Calculated properties

HSE06 on r2SCAN geometries gives an O atom (bonded to 1 In, 2 Ga and 1 Zn; 3.44 Å from the defect) at interstitial H (charge +1; as a hydroxyl; nearest metals Zn at 2.4 Å, Ga at 2.4 Å, Zn at 2.6 Å, In at 2.7 Å and Ga at 2.8 Å) in amorphous 1:1:4 indium-gallium-zinc oxide (remark: such values missed their lab check; a learned potential made the glass; includes a lasting rearrangement of the glass) a quadrupole coupling C_Q of ¹⁷O of 2.18 MHz.
LAK on r2SCAN geometries gives an O atom (bonded to 4 Ga; 2.93 Å from the defect) at interstitial H (charge +1; as a hydroxyl; nearest metals Ga at 2.5 Å, Ga at 2.5 Å, Ga at 2.6 Å, Ga at 2.8 Å and Ga at 2.8 Å) in amorphous Ga₂O₃ (remark: such values missed their lab check; a learned potential made the glass) a quadrupole coupling C_Q of ¹⁷O of -1.82 MHz.